1. single Ru atom on unsupported 1H-phase MoSe2 monolayer with one substitutional O at an upper-face Se site, at the transition state for passing through: r²SCAN+rVV10 distance of closest approach between Ru and Se atoms 2.39 Å, E_def(sheet) 5.53 eV